Computed values

With HSE06, we obtain for a substitutional Se atom in Ge (charge +1, 1 unpaired electron) (remark: from a small supercell, whose images affect the defect strongly) an on-site force constant of Se along the softest direction of 5.6 eV/Å², an on-site IFC of Se (intermediate axis) of 5.6 eV/Å² and an on-site force constant of Se along the stiffest direction of 6.7 eV/Å².
With scalar-relativistic r2SCAN, we obtain for a free pair of neutral palladium and rhenium atoms (lowest electronic state found) a HOMO energy at 0.9 Å of -4.18 eV, a HOMO energy at 1 Å of -4.53 eV, a HOMO energy at 1.1 Å of -4.11 eV, a HOMO energy at 1.2 Å of -3.63 eV, a HOMO energy at 1.3 Å of -3.73 eV and a HOMO energy at 1.4 Å of -3.78 eV.
With r2SCAN ΔSCF on r2SCAN+rVV10 geometries, we obtain for a surface O atom (bonded to 2 H and Zr; donating an H bond to O, donating an H bond to S; 0.6 Å above the adsorbate-free surface's top heavy atom) beside reacted H2S (split into SH (on Zr) and H (on O)) on hydroxylated monoclinic ZrO2(-111), with 4.5 bridging OH per nm² (coverage 0.75 per nm²) (remark: its lab check passed, but had no case like this; other products may be lower) an O 1s BE (vs. E_vac of the adsorbate-free surface, one-point calibration to experiment) of 537.83 eV, an oxygen 1s core-electron binding energy shift (ΔCEBE) from the same level in the substrate of 3.17 eV, an initial-state term of ΔEB(O 1s) relative to the substrate line of 1.28 eV and a core-hole screening contribution to the O 1s BE shift relative to the substrate signal of 1.89 eV.
With B2GP-PLYP-D3(BJ)//ωB97X-D3(BJ), we obtain for the reaction SiF3(OCH2CF3)(g) → SiF2(OCH2CF3)(g) + F(g) (remark: not checked against measurements) a bond cleavage energy at 0 K of 6.94 eV.
With LDA on r2SCAN+rVV10 geometries, we obtain for a free-standing rhombohedral (R3) HfO2(111) slab with 4 cation layers (indexed on a 5.1 × 5.1 × 5.1 Å cell, bare, faces named by its polarization as cut) (remark: not checked against measurements; the film left that phase as it relaxed, and what it became depends on the search) a surface excess energy per unit area relative to the parent crystal, averaged over both sides of 1.211 J m⁻², a total energy relative to the bulk m-phase (P21/c) of 599.1 meV per cation and a vacuum level on the side the polarization points toward minus that on the opposite side of -1.63 eV.
Calculations on the gas-phase reaction BPh3 → BPh2 + Ph with a collision-limit estimate on PBE0-D3(BJ) (remark: not checked against measurements) yield an upper bound on log10(k∞/s⁻¹) at 200 °C of -31.1, an upper bound on log10(k∞/s⁻¹) at 300 °C of -22.0 and an upper bound on log10(k∞/s⁻¹) at 400 °C of -15.5.
With r2SCAN+rVV10, we obtain for the reaction S-S + HF → S-F + H-S of one molecule with one S-S bond in glassy GeS2 (at one 2.05 Å bond picked as typical, with the attacked S bonded to 1 S and 1 Ge, and the leaving S to 2 S at an angle of 107° to the bond, with the molecule beside it, before it reacts) (remark: a learned potential made the glass) a d(S_attacked–S_leaving) of 2.05 Å, a distance from the molecule-derived F to the attacked S site of 4.10 Å, a distance d(F–H) between the molecule's F and the H being transferred of 0.95 Å and a S(leaving)–H(transferred) distance of 5.20 Å.
Calculations on P at the (10-12)[1-210] symmetric tilt grain boundary of hcp Ru (one solute atom per 0.69 nm²) with PBEsol (remark: only its sign in r2SCAN was checked against measurements) yield a ΔW_sep per solute atom (Rice-Wang), as-cleaved solute site, negative for embrittlement of -0.06 eV.
With PBE0-D3(BJ)/SMD//B3LYP-D4, we obtain for the reaction Si(SiH3)2(OH)-SiH3 + OH⁻ (Si-Si cleavage, aqueous, Si cluster model) (1 further explicit water, etchant at 1 mol/L, associative path) (remark: this method missed its lab check; with so few waters the separated reactants lie too high, so the etchant seems too reactive) a ΔG(separated reactants → reactant complex) at 25 °C of -39.8 kJ/mol, a G(TS1) − G(separated reactants) for Si–O bond formation with H transfer at 25 °C of 24.0 kJ/mol, a ΔG for forming the first intermediate, an adduct, from the separate reactants at 25 °C of -13.6 kJ/mol, a ΔG_TS2 (Si-Si breaking, T = 25 °C, relative to the free reactants) of 1.7 kJ/mol, a Gibbs energy of the 2nd intermediate with respect to the infinitely separated reactants at 25 °C (bond ruptured, new group attached to the centre) of -18.5 kJ/mol and a free energy of the H-transfer transition state TS3 relative to the isolated reactants at 25 °C of -12.1 kJ/mol.
Calculations on amorphous indium gallium zinc oxide (In:Ga:Zn = 2:1:2 in atomic ratio) with interstitial fluorine (at a site where it rests at charge -1 as a fluoride ion, with F bonded to In at 2.13 Å, In at 2.32 Å, Fermi level at the conduction band minimum, against ½F2) with HSE06 (relaxed in HSE06) (remark: a learned potential made the glass; not checked against measurements; one site in one model) yield a formation energy in charge state -1 of -3.00 eV.
With HSE06-D3(BJ)//r2SCAN+rVV10, we obtain for the reaction [C2H3O2]* + HfCp2Me2 → Me* + [C2H3O2]Hf(C5H5)2Me (HfCp2Me2 = bis(cyclopentadienyl)dimethylhafnium) at a full inhibitor layer of acetic acid (bound by AcOH + NH2* → C2H3O2* + NH3; 4.3 per nm²), less one molecule per cell, on a-Si3N4 surface bearing 4.3 NH2 groups and 4.3 NH groups per nm² (1.16 nm² cell) (remark: not checked against measurements; its edge-sharing tetrahedra may be unusually reactive; one patch of a glass that a learned potential made; the slab has a lower form) an ETS − E(separated reactants) of 1.20 eV, an activation barrier relative to the adsorbed state of 2.14 eV, a reaction energy before product desorption, relative to the separated reactants of -1.59 eV and an overall energy change of reaction from isolated reactants to isolated products of -0.77 eV.
With HSE06 on r2SCAN geometries, we obtain for a Ga atom (bonded to 4 O; 2.05 Å from the defect) at an O vacancy (charge +2; the missing O was bonded to 1 Ga and 3 Zn; nearest metals Zn at 1.8 Å, Ga at 2.0 Å, Zn at 2.8 Å, Zn at 2.8 Å and In at 3.5 Å) in amorphous InGaZnO4 of low density (5.24 g/cm³) (remark: such values missed their lab check; a learned potential made the glass; includes a lasting rearrangement of the glass) a ⁷¹Ga quadrupolar coupling constant C_Q of 15.6 MHz.
Calculations on an Ag-on-Al substitution in alpha-Al2O3 (R-3c) (charge -2, Ag relaxed off the site) with r2SCAN yield an interatomic distance from Ag to each of its 3 nearest O among the neighbours of Ag and of its original site of 2.08 Å, a spring constant for stretching between silver and each of the 3 closest oxygen atoms adjacent to it or to its initial position of 11.2 eV/Å², an Ag–O distance (4th to 6th nearest O among the neighbors of Ag and of its initial site) of 2.53 Å and an Ag–O bond-stretching force constant (4th to 6th closest O atoms among the neighbours of Ag and of its original site) of 2.2 eV/Å².
With HSE06, we obtain for N_O in amorphous In-Ga-Zn-O (In:Ga:Zn = 1:4:1) (at an O site originally bonded to Ga at 1.87 Å, Ga at 2.10 Å, In at 2.18 Å) (remark: a learned potential made the glass; not checked against measurements, and a related check on crystals missed; the RPA puts such levels lower in energy; one site in one model) a (−1/+1) charge transition level below the CBM of 0.95 eV.
Calculations on the reaction Hf(NMe2)4 → C8H23HfN4* + H* (by C-H scission; Hf(NMe2)4 = tetrakis(dimethylamido)hafnium) at a full inhibitor layer of butanal (bound by butanal → C4H7O* + ½ H2; 4.0 per nm²) on bare W(110) (1.48 nm² cell, gas at 10 Pa) with transition-state theory on r2SCAN+rVV10 (remark: not checked against measurements; a product has no bond to the surface, and might desorb; an unconfirmed saddle; with estimated vibrations) yield a log10 of the reverse rate constant in s⁻¹ at 250 °C of 5.1.
Calculations on a Si-on-Y substitution paired with an Al-on-Y substitution in cubic Y2O3 (charge -1, C1 symmetry, local vibrational mode: the 2nd highest of 5 found about its light atoms) with r2SCAN (remark: its lab check passed, but had no case like this; the structure may be metastable in r2SCAN) yield a change in harmonic wavenumber when the defect's silicon-28 atom is replaced by silicon-30 of -2.4 cm-1.
Calculations on the pre-abstraction complex for AlH(CH3)2 + OH → Al(CH3)2 + H2O (gas phase) (doublet) with r2SCAN-D4//ωB97X-D3(BJ) (remark: not checked against measurements) yield a ΔH(298 K) relative to separated reactants of -237.1 kJ/mol.
Calculations on gaseous RhCl3 (10 Pa in 100 Pa of N2) with ωB97M-V//PBE0-D3(BJ) (remark: not checked against measurements; a ground state's spin is unsure) yield a log10 f_monomer at equilibrium, formula-unit basis, 100 °C of -6.7, a log10 f_monomer at equilibrium, formula-unit basis, 200 °C of -3.8, a log10 f_monomer at equilibrium, formula-unit basis, 300 °C of -2.0 and a log10 f_monomer at equilibrium, formula-unit basis, 400 °C of -0.8.
Calculations on Cl atom transfer from adsorbed SiCl2 to the Si-terminated (112) surface of tetragonal WSi2, leaving SiCl* with RPBE//rev-vdW-DF2 (remark: not checked against measurements) yield a ΔE of reaction with adsorbates at infinite separation of -0.37 eV.
With RPBE//rev-vdW-DF2, we obtain for C2H5(ads) → C2H4(ads) + H(ads) on CoSi2(110) with mixed Co/Si termination (remark: the barrier may be too low, as DFT didn't follow the whole path) a barrier height from the adsorbed reactant to the transition state of 0.86 eV.
Calculations on one F atom replacing one O atom in a-Ga2O3 (at an O site originally bonded to Ga at 1.81 Å, Ga at 1.89 Å, Ga at 1.90 Å) with HSE06 (relaxed in HSE06) (remark: a learned potential made the glass; not checked against measurements; one site in one model) yield an O-vacancy filling reaction energy vs. ½F2 (q_empty = 0, q_filled = +1, EF at CBM, favorable below zero) of -3.18 eV and an O-vacancy filling reaction energy vs. ½F2 (q_empty = +2, q_filled = +1, EF at CBM, favorable below zero) of -6.27 eV.
With optB88-vdW//rev-vdW-DF2, we obtain for the surface reaction chain-C6(ads) → CCCCC(ads) + C(ads) on Ir(211) (chain-C6: a chain of bare carbon atoms) (remark: the same calculation in rev-vdW-DF2 missed its lab check; a much lower path may exist) a barrier height from the adsorbed reactant to the transition state of 0.98 eV.
Calculations on the etch step (*Si)3SiBr + H2O(g) → (*Si)2SiBr(OH) + *SiH (H2O breaking the Si-Si back bond) on Si(111), with one Br on each top Si atom (1.15 nm² cell) with transition-state theory on HSE06-D3(BJ)//r2SCAN+rVV10 (remark: r2SCAN+rVV10 missed its lab check on barriers; a higher saddle may lie on the way) yield a log10 of the forward rate per vacant site (s⁻¹) from the gas at a reactant partial pressure of 1 Torr and 25 °C of -43.8, a log10 of the forward rate per vacant site (s⁻¹) from the gas at a reactant partial pressure of 1 Torr and 250 °C of -24.3 and a log10 of the forward rate per vacant site (s⁻¹) from the gas at a reactant partial pressure of 1 Torr and 600 °C of -13.7.
Calculations on a full inhibitor layer of trimethoxy(propyl)silane (bound by Si(nPr)(OMe)3 → SiC6H15O3* + ½ H2) on clean Pt(111) surface (1.67 nm² cell, 1.8 molecules per nm²) with rev-vdW-DF2//r2SCAN+rVV10 (remark: r2SCAN+rVV10 missed its lab check on layers' densities and losses) yield a mean ΔE_rxn per molecule of -0.71 eV and a reaction energy for re-adsorption of the most weakly bound molecule of -0.63 eV.
With PBEsol, we obtain for the band of the O-H stretch of weakly hydrogen-bonded OH bonded to Si (one mode per cell) at the reacting site before the step O-H* + SiH3(NiPr2) → O-SiH3* + HNiPr2 on (101) surface of α-cristobalite SiO2 with 4.9 Q³ silanols/nm² (1.6 nm² cell) (remark: such values missed their lab check in r2SCAN+rVV10) a harmonic frequency of 3493 cm-1.
With LDA, we obtain for the rutile phase of TiO2 ((110) film strained 50% of the way to the lattice of WO2, space group Imma, the ideal rutile cell's axes a ≤ b, single domain at 0 K and fixed strain) (remark: the same calculation in r2SCAN+rVV10 missed its lab check; undoped rutile TiO2 comes out much too soft) a smallest eigenvalue of the static dielectric tensor of 76.8, an intermediate principal static dielectric constant of 81.9 and a largest principal static dielectric constant of 156.
Calculations on hydrogen-occupied oxygen vacancy (one H) in a-In-Ga-Zn-O, metal atomic ratio In:Ga:Zn = 4:2:3 with HSE06 (relaxed in HSE06) (remark: a learned potential made the glass; not checked against measurements; in r2SCAN it would probably ionise first at some sites) yield a site-to-site standard deviation of the minimum single-hop barrier from metal-bound H to a hydroxyl, q = +1 of 0.21 eV and a standard deviation of the minimum single-jump activation energy across sites (H hopping among metals, charge +1) of 0.58 eV.
Calculations on the reactant complex of the gas-phase ligand exchange WOF4 + AlH(CH3)2 → WH(O)F3 + Al(CH3)2F (singlet) with ωB97X-D3(BJ) yield an interatomic distance R(W-F) for the bond cleaved during the reaction of 1.85 Å, a W-F Mayer bond order (bond broken by the reaction) of 1.07, an interatomic distance R(Al-H) for the bond cleaved during the reaction of 1.83 Å, an Al-H Mayer bond order (bond broken by the reaction) of 0.30, a d(W–H) for the bond formed by the reaction of 1.84 Å and a Mayer bond order of the new W–H bond made by the reaction of 0.64.
With DD-PBE0 on HSE06 geometries, we obtain for a Si vacancy paired with a Cl-on-C substitution in 4H-SiC (4H polytype, charge +2, spin 3/2, on the hexagonal site of Si and the quasi-cubic site of C, about Cs symmetry, nucleus: Si with 4 C at 1.85 to 1.90 Å, 1.85 Å from the atom with the most spin, mean of 2 alike) (remark: a state with opposed spins is lower; the ground state is unsure) a net spin within the atom's Voronoi cell of 0.012 electrons.
Calculations on the gas-phase reaction ZrCpCl3 → ZrCpCl2 + Cl with PBE0-D3(BJ) (remark: not checked against measurements) yield a bond dissociation energy at 298 K (as an enthalpy) of 455.6 kJ/mol and a reaction entropy at 298 K and 1 bar of 158 J/(mol K).
Calculations on Zn at the Ru/TiN coincidence phase boundary, (0001) plane of Ru against the N-terminated (111) plane of TiN (substituting for Ru 0.8 Å from the interface plane, one solute atom per 1.01 nm², matched at 16:13 surface cells, rotated by 13.9°, TiN strained by 0.3% and 0.3%) with r2SCAN (remark: not checked against measurements; an idealized interface, with no sites tried inside the TiN) yield an impurity segregation energy with respect to the substitutional position in bulk Ru (negative = attractive) of -0.88 eV.
Calculations on a C atom (in C2H6Al; bonded to 3 H and Al) of reacted AlMe2Cl (split into C2H6Al (on Al and F) and Cl (on Al)) on AlN(0001) with 3/4 ML of F (1 ML = one per top-layer Al atom) (coverage 1.00 per nm²) with r2SCAN ΔSCF on r2SCAN+rVV10 geometries (remark: its lab check passed, but had no case like this; the slab has an unscreened polarization field; the slab's own field lowers the top's lines by roughly 0.55 eV against the substrate's; other products may be lower) yield a C 1s BE (vs. E_vac of the adsorbate-free surface, one-point calibration to experiment) of 289.65 eV.